First-principles data

Q: What does ωB97X-D3(BJ) give for the transition state of the gas-phase reaction MoO2Br2 + SiCl(OSiH3)3 → MoO(OSi(OSiH3)3)Br2Cl (singlet path; second reactant: a molecular model of a chloride; surface modeled: silica) (remark: another of the model's groups binds in the highest saddle, which may lie too low)?
A: The absolute value of the imaginary frequency is 87 cm^-1, the length of the additional Mo-H bond between the two reactants is 2.53 angstrom, the Mo-H MBO (additional reactant–reactant bond) is 0.13 and the Hirshfeld charge of the first reactant fragment is 0.03 e.

Q: What does ωB97X-D3(BJ) give for the transition state of the gas-phase oxidative addition CoCp(CO) + CH3OH → CoH(CH3O)Cp(CO) (on the singlet surface)?
A: The absolute value of the imaginary frequency is 1112 cm^-1 and the Hirshfeld charge of the first reactant fragment is 0.14 e.

Q: What does ωB97X-D3(BJ) give for the transition state of the gas-phase reaction Ru(C2H5)Cp(CO) + HOSiH2OSiH2OH → RuH(OSiH2OSiH2OH)(C2H5)Cp(CO) (singlet path; second reactant: a molecular model of a pair of neighbouring silanols; surface modeled: silica)?
A: The absolute value of the imaginary frequency is 1162 cm^-1 and the Hirshfeld charge of the first reactant fragment is 0.29 e.

Task: estimate the ωB97X-D3(BJ) result for the TaF5 + HCl → TaClF4 + HF protolysis transition state in the gas phase (on the singlet surface).
Answer: absolute value of the imaginary frequency 624 cm^-1 and Hirshfeld charge of the first reactant fragment -0.06 e

Task: estimate the ωB97X-D3(BJ) result for the TS for the gas-phase reaction of HCl with cyclo[CH2SiH2CH2SiH2] to give CH3SiH2CH2SiH2Cl (singlet path; second reactant: a molecular model of a carbosilane ring of two Si; surface modeled: a low-k organosilicate).
Answer: absolute value of the imaginary frequency 351 cm^-1, length of the additional H-Si bond between the two reactants 1.85 angstrom, H-Si MBO (additional reactant–reactant bond) 0.17 and Hirshfeld charge of the first reactant fragment -0.30 e

Q: What does ωB97X-D3(BJ) give for the SiHCl3 + HI → SiCl3I + H2 protolysis transition state in the gas phase (on the singlet surface)?
A: The absolute value of the imaginary frequency is 899 cm^-1, the length of the additional Si-H bond between the two reactants is 1.79 angstrom, the Si-H MBO (additional reactant–reactant bond) is 0.24 and the Hirshfeld charge of the first reactant fragment is 0.12 e.

Task: estimate the ωB97X-D3(BJ) result for the transition state of the gas-phase oxidative addition Rh(C2H4)Cp + NH3 → RhH(C2H4)(NH2)Cp (on the singlet surface).
Answer: absolute value of the imaginary frequency 973 cm^-1 and Hirshfeld charge of the first reactant fragment 0.15 e

Task: estimate the ωB97X-D3(BJ) result for the transition-state structure for vapor-phase formation of AlH(CH3)2 and Si(CH3)(OSiH3)3 from Al(CH3)3 and SiH(OSiH3)3 (singlet path; second reactant: a molecular model of a hydride; surface modeled: silica).
Answer: absolute value of the imaginary frequency 116 cm^-1, length of the additional Al-Si bond between the two reactants 2.61 angstrom, Al-Si MBO (additional reactant–reactant bond) 0.29 and Hirshfeld charge of the first reactant fragment 0.13 e

Q: What does ωB97X-D3(BJ) give for the transition-state structure for vapor-phase formation of W(OSiH2OSiH2OH)Cl4 and HCl from WCl5 and HOSiH2OSiH2OH (doublet path; second reactant: a molecular model of a pair of neighbouring silanols; surface modeled: silica)?
A: The absolute value of the imaginary frequency is 1009 cm^-1, the Hirshfeld charge of the first reactant fragment is 0.01 e and the fragment spin population of reactant 1 is 0.99.

Q: What does ωB97X-D3(BJ) give for the transition state of the gas-phase ligand exchange ZrCl4 + Zn(C2H5)2 → Zr(C2H5)Cl3 + Zn(C2H5)Cl (singlet path)?
A: The absolute value of the imaginary frequency is 26 cm^-1, the length of the additional Zr-H bond between the two reactants is 2.30 angstrom, the Zr-H MBO (additional reactant–reactant bond) is 0.13 and the Hirshfeld charge of the first reactant fragment is -0.12 e.

Task: estimate the ωB97X-D3(BJ) result for the transition state of the gas-phase oxidative addition MoCp2 + NH3 → MoH(NH2)Cp2 (on the singlet surface).
Answer: absolute value of the imaginary frequency 1240 cm^-1 and Hirshfeld charge of the first reactant fragment 0.15 e

Task: estimate the ωB97X-D3(BJ) result for the transition state for the abstraction channel leading to Al(CH3)2 + NH3 in the gas-phase reaction of AlH(CH3)2 with NH2 (doublet reaction channel).
Answer: absolute value of the imaginary frequency 1301 cm^-1, length of the additional Al-N bond between the two reactants 1.94 angstrom, Al-N MBO (additional reactant–reactant bond) 0.57, Hirshfeld charge of the first reactant fragment 0.00 e and fragment spin population of reactant 1 0.67